Mn2OS (R-3m), spins antiparallel between neighbouring (10-10) planes / LDA (VWN) (remark: doubtful: it includes the strain energy of another functional's geometry) / energy relative to the ferromagnetic start 69.73 meV per Mn atom
MnSbO3 (C2/c), NM calculation / r2SCAN (remark: doubtful: it includes the strain energy of another functional's geometry) / energy relative to the ferromagnetic start 2224 meV per Mn atom
Na2Mn2PAs (P4mm), spins alternating (001) planes / revPBE (remark: doubtful: it includes the strain energy of another functional's geometry) / energy relative to the ferromagnetic start -13.47 meV per Mn atom
double perovskite BaLaMn2O6, NM calculation / PBEsol (remark: doubtful: it includes the strain energy of another functional's geometry) / energy relative to the ferromagnetic start 965.7 meV per Mn atom
MnPBr (Pca2_1), NM calculation / LDA / energy relative to the ferromagnetic start 183.0 meV per Mn atom
α-MnSO4, NM calculation / r²SCAN+rVV10 (remark: doubtful: it includes the strain energy of another functional's geometry) / energy relative to the ferromagnetic start 3211 meV per Mn atom
La2Mn2O3Se2 (I4/mmm), NM calculation / PBEsol (remark: doubtful: it includes the strain energy of another functional's geometry) / energy relative to the ferromagnetic start 687.3 meV per Mn atom
hübnerite (MnWO4), NM calculation / PBEsol / energy relative to the ferromagnetic start 1004 meV per Mn atom
pyrochlore Y2Mn2O7, NM calculation / LDA (VWN)+U (remark: doubtful: it includes the strain energy of another functional's geometry) / energy relative to the ferromagnetic start 2472 meV per Mn atom
CaMnN2 (P6_3/mmc), spins antiparallel between neighbouring (0001) planes / rSCAN (remark: doubtful: it includes the strain energy of another functional's geometry) / energy relative to the ferromagnetic start -7.02 meV per Mn atom
BaSrMn2O6 (P-6m2), NM calculation / HSE06 (remark: doubtful: it includes the strain energy of another functional's geometry) / energy relative to the ferromagnetic start 2772 meV per Mn atom
Ca6MnN5 (P63/mcm), spins alternating (0001) planes / HSE06 (remark: doubtful: it includes the strain energy of another functional's geometry) / energy relative to the ferromagnetic start -13.96 meV per Mn atom
cubic perovskite KMnF3 (Pm-3m), spins alternating (111) planes / rev-vdW-DF2+U (remark: doubtful: it includes the strain energy of another functional's geometry) / energy relative to the ferromagnetic start -12.78 meV per Mn atom
ScMn6Sn6 (P6/mmm), NM calculation / PBE (remark: doubtful: it includes the strain energy of another functional's geometry) / energy relative to the ferromagnetic start 641.9 meV per Mn atom
HfMn6Sn6 (P6/mmm), NM calculation / MS2 (remark: doubtful: it includes the strain energy of another functional's geometry) / energy relative to the ferromagnetic start 693.0 meV per Mn atom
Mn3AlC (Pm-3m), NM calculation / LDA (VWN) (remark: doubtful: it includes the strain energy of another functional's geometry) / energy relative to the ferromagnetic start 68.19 meV per Mn atom